single gas-phase pair of neutral He and Na atoms, lowest-energy electronic solution found, vs. two non-interacting atoms | scalar-relativistic CCSD(T) (remark: not checked against measurements) | interaction energy at a separation of 0.6 Å: 56.34 eV | interaction energy at a separation of 0.7 Å: 37.87 eV | interaction energy at a separation of 0.8 Å: 24.80 eV | interaction energy at a separation of 0.9 Å: 16.04 eV | interaction energy at a separation of 1 Å: 10.35 eV | interaction energy at a separation of 1.1 Å: 6.690 eV
single gas-phase pair of neutral La and Au atoms, lowest-energy electronic solution found, vs. two non-interacting atoms | scalar-relativistic ωB97M-V (remark: not checked against measurements) | interaction energy at a separation of 0.4 Å: 9278.3 eV | interaction energy at a separation of 0.45 Å: 6492.0 eV | interaction energy at a separation of 0.5 Å: 4695.7 eV | interaction energy at a separation of 0.6 Å: 2596.3 eV | interaction energy at a separation of 0.7 Å: 1491.6 eV | interaction energy at a separation of 0.8 Å: 900.2 eV
single gas-phase pair of neutral F and Ru atoms, lowest-energy electronic solution found, vs. two non-interacting atoms | scalar-relativistic r²SCAN (remark: not checked against measurements) | interaction energy at a separation of 0.2 Å: 7508.5 eV | interaction energy at a separation of 0.25 Å: 4665.4 eV | interaction energy at a separation of 0.3 Å: 3034.8 eV | interaction energy at a separation of 0.35 Å: 2066.3 eV | interaction energy at a separation of 0.4 Å: 1465.8 eV | interaction energy at a separation of 0.45 Å: 1070.9 eV
single gas-phase pair of neutral Cu and Os atoms, lowest-energy electronic solution found, vs. two non-interacting atoms | scalar-relativistic ωB97M-V (remark: not checked against measurements) | interaction energy at a separation of 0.8 Å: 427.3 eV | interaction energy at a separation of 0.9 Å: 251.8 eV
single gas-phase pair of neutral Hf and Ta atoms, lowest-energy electronic solution found, vs. two non-interacting atoms | scalar-relativistic Hartree-Fock (remark: not checked against measurements) | interaction energy at a separation of 0.9 Å: 437.3 eV | interaction energy at a separation of 1 Å: 261.1 eV
single gas-phase pair of neutral Na and Os atoms, lowest-energy electronic solution found, vs. two non-interacting atoms | scalar-relativistic Hartree-Fock (remark: not checked against measurements) | interaction energy at a separation of 0.6 Å: 668.7 eV | interaction energy at a separation of 0.7 Å: 387.8 eV | interaction energy at a separation of 0.8 Å: 240.3 eV
single gas-phase pair of neutral Ag and Bi atoms, lowest-energy electronic solution found, vs. two non-interacting atoms | scalar-relativistic CCSD(T) (remark: not checked against measurements; lacks spin-orbit coupling, which matters here) | interaction energy at a separation of 1.2 Å: 142.9 eV | interaction energy at a separation of 1.3 Å: 92.58 eV | interaction energy at a separation of 1.4 Å: 59.75 eV | interaction energy at a separation of 1.5 Å: 38.21 eV | interaction energy at a separation of 1.6 Å: 24.23 eV | interaction energy at a separation of 1.8 Å: 9.117 eV
single gas-phase pair of neutral Be and Kr atoms, lowest-energy electronic solution found, vs. two non-interacting atoms | scalar-relativistic Hartree-Fock (remark: not checked against measurements) | interaction energy at a separation of 0.1 Å: 10010.9 eV | interaction energy at a separation of 0.125 Å: 6933.7 eV | interaction energy at a separation of 0.15 Å: 5012.4 eV | interaction energy at a separation of 0.2 Å: 2875.5 eV | interaction energy at a separation of 0.25 Å: 1827.5 eV | interaction energy at a separation of 0.3 Å: 1257.2 eV
single gas-phase pair of neutral Ne and W atoms, lowest-energy electronic solution found, vs. two non-interacting atoms | scalar-relativistic Hartree-Fock (remark: not checked against measurements; lacks spin-orbit coupling, which matters here) | interaction energy at a separation of 0.8 Å: 198.5 eV | interaction energy at a separation of 0.9 Å: 124.4 eV | interaction energy at a separation of 1 Å: 81.07 eV | interaction energy at a separation of 1.1 Å: 54.15 eV | interaction energy at a separation of 1.2 Å: 36.43 eV | interaction energy at a separation of 1.3 Å: 23.76 eV
single gas-phase pair of neutral Ti and Ge atoms, lowest-energy electronic solution found, vs. two non-interacting atoms | scalar-relativistic PBE0 (remark: not checked against measurements) | interaction energy at a separation of 0.6 Å: 658.3 eV | interaction energy at a separation of 0.7 Å: 391.5 eV | interaction energy at a separation of 0.8 Å: 247.3 eV | interaction energy at a separation of 0.9 Å: 158.9 eV | interaction energy at a separation of 1 Å: 101.6 eV | interaction energy at a separation of 1.1 Å: 64.85 eV
single gas-phase pair of neutral N and Ti atoms, lowest-energy electronic solution found, vs. two non-interacting atoms | scalar-relativistic Hartree-Fock (remark: not checked against measurements) | interaction energy at a separation of 0.35 Å: 969.9 eV | interaction energy at a separation of 0.4 Å: 703.9 eV | interaction energy at a separation of 0.45 Å: 524.1 eV | interaction energy at a separation of 0.5 Å: 392.1 eV | interaction energy at a separation of 0.6 Å: 215.6 eV | interaction energy at a separation of 0.7 Å: 118.4 eV
single gas-phase pair of neutral Au and Bi atoms, lowest-energy electronic solution found, vs. two non-interacting atoms | scalar-relativistic r²SCAN (remark: not checked against measurements; lacks spin-orbit coupling, which matters here) | interaction energy at a separation of 1.2 Å: 172.1 eV | interaction energy at a separation of 1.3 Å: 112.2 eV | interaction energy at a separation of 1.4 Å: 72.30 eV | interaction energy at a separation of 1.5 Å: 45.97 eV | interaction energy at a separation of 1.6 Å: 28.76 eV | interaction energy at a separation of 1.8 Å: 10.10 eV
an isolated pair of neutral Al and Te atoms, lowest electronic state found, relative to the separate atoms | scalar-relativistic CCSD(T) (remark: not checked against measurements) | interaction energy at a separation of 2 Å: -1.436 eV | interaction energy at a separation of 2.2 Å: -2.728 eV
single gas-phase pair of neutral Ga and Ir atoms, lowest-energy electronic solution found, vs. two non-interacting atoms | scalar-relativistic Hartree-Fock (remark: not checked against measurements) | interaction energy at a separation of 0.35 Å: 8264.7 eV | interaction energy at a separation of 0.4 Å: 5624.0 eV | interaction energy at a separation of 0.45 Å: 3960.9 eV | interaction energy at a separation of 0.5 Å: 2847.8 eV | interaction energy at a separation of 0.6 Å: 1491.3 eV | interaction energy at a separation of 0.7 Å: 816.6 eV
single gas-phase pair of neutral Pd and Ba atoms, lowest-energy electronic solution found, vs. two non-interacting atoms | scalar-relativistic PBE0 (remark: not checked against measurements) | interaction energy at a separation of 1.4 Å: 40.58 eV | interaction energy at a separation of 1.5 Å: 24.74 eV | interaction energy at a separation of 1.6 Å: 14.51 eV | interaction energy at a separation of 1.8 Å: 3.687 eV | interaction energy at a separation of 2 Å: -0.634 eV | interaction energy at a separation of 2.2 Å: -2.198 eV
single gas-phase pair of neutral P and Te atoms, lowest-energy electronic solution found, vs. two non-interacting atoms | scalar-relativistic r²SCAN (remark: not checked against measurements) | interaction energy at a separation of 0.25 Å: 8247.9 eV | interaction energy at a separation of 0.3 Å: 5507.7 eV | interaction energy at a separation of 0.35 Å: 3791.7 eV | interaction energy at a separation of 0.4 Å: 2666.4 eV | interaction energy at a separation of 0.45 Å: 1930.9 eV | interaction energy at a separation of 0.5 Å: 1440.4 eV
single gas-phase pair of neutral Ti and In atoms, lowest-energy electronic solution found, vs. two non-interacting atoms | scalar-relativistic r²SCAN (remark: not checked against measurements; r2SCAN's free Ti atom has a configuration that isn't the lowest in CCSD(T)) | interaction energy at a separation of 1 Å: 149.0 eV | interaction energy at a separation of 1.1 Å: 100.1 eV | interaction energy at a separation of 1.2 Å: 67.36 eV | interaction energy at a separation of 1.3 Å: 45.35 eV | interaction energy at a separation of 1.4 Å: 30.61 eV | interaction energy at a separation of 1.5 Å: 20.74 eV
an isolated pair of neutral Ne and La atoms, lowest electronic state found, relative to the separate atoms | scalar-relativistic ωB97M-V (remark: not checked against measurements) | interaction energy at a separation of 3 Å: 0.090 eV
single gas-phase pair of neutral Y and Pb atoms, lowest-energy electronic solution found, vs. two non-interacting atoms | scalar-relativistic r²SCAN (remark: not checked against measurements; lacks spin-orbit coupling, which matters here) | interaction energy at a separation of 1.8 Å: 12.19 eV | interaction energy at a separation of 2 Å: 4.678 eV | interaction energy at a separation of 2.2 Å: 1.063 eV | interaction energy at a separation of 2.4 Å: -0.612 eV | interaction energy at a separation of 2.6 Å: -1.517 eV
single gas-phase pair of neutral Kr and W atoms, lowest-energy electronic solution found, vs. two non-interacting atoms | scalar-relativistic Hartree-Fock (remark: not checked against measurements) | interaction energy at a separation of 0.8 Å: 561.3 eV | interaction energy at a separation of 0.9 Å: 353.0 eV | interaction energy at a separation of 1 Å: 228.2 eV
single gas-phase pair of neutral Br and Pd atoms, lowest-energy electronic solution found, vs. two non-interacting atoms | scalar-relativistic CCSD(T) (remark: not checked against measurements; less sure, as one determinant describes the pair poorly) | interaction energy at a separation of 0.5 Å: 2362.5 eV
an isolated pair of neutral Ar and Se atoms, lowest electronic state found, relative to the separate atoms | scalar-relativistic CCSD(T) (remark: not checked against measurements) | interaction energy at a separation of 0.9 Å: 173.3 eV | interaction energy at a separation of 1 Å: 115.8 eV | interaction energy at a separation of 1.1 Å: 76.55 eV | interaction energy at a separation of 1.2 Å: 50.23 eV | interaction energy at a separation of 1.3 Å: 32.88 eV | interaction energy at a separation of 1.4 Å: 21.57 eV
an isolated pair of neutral Cl and Lu atoms, lowest electronic state found, relative to the separate atoms | scalar-relativistic Hartree-Fock (remark: not checked against measurements) | interaction energy at a separation of 1.3 Å: 39.86 eV | interaction energy at a separation of 1.4 Å: 26.05 eV | interaction energy at a separation of 1.5 Å: 16.41 eV | interaction energy at a separation of 1.6 Å: 9.560 eV | interaction energy at a separation of 1.8 Å: 1.261 eV | interaction energy at a separation of 2 Å: -2.682 eV
single gas-phase pair of neutral C and Ir atoms, lowest-energy electronic solution found, vs. two non-interacting atoms | scalar-relativistic ωB97M-V (remark: not checked against measurements) | interaction energy at a separation of 0.5 Å: 705.7 eV | interaction energy at a separation of 0.6 Å: 392.3 eV | interaction energy at a separation of 0.7 Å: 220.8 eV